First-principles data

When a (110)-oriented surface of zinc-blende AlP (9.7 Å slab) is calculated with DFT-PBE, the CBM depth below vacuum is 4.72 eV. We ran DFT (LDA) on a two-dimensional structure of r-BN (space group R3m) (3 ML) (remark: doubtful) and found that its CBM depth below vacuum is 2.06 eV. In the lab, BN (cubic, F-43m) shows an electron affinity of -0.3 eV. When a (100)-oriented surface of monoclinic N₃Na (11.8 Å slab) is calculated with DFT-PBEsol, the CBM depth below vacuum is 1.45 eV. We ran hybrid DFT (HSE06) on a two-dimensional structure of BiSbSe₃ (space group R3m) (layer number N = 1) (remark: doubtful) and found that its CBM depth below vacuum is 4.79 eV.